Simulation summary

trigonal Al₄Co₂O₉ (space group No. 165)
functional: r2SCAN meta-GGA
heat of formation: -2.61 eV atom⁻¹

orthorhombic Zr₂SmLaO₇ (space group No. 74)
functional: r2SCAN meta-GGA
heat of formation: -3.79 eV atom⁻¹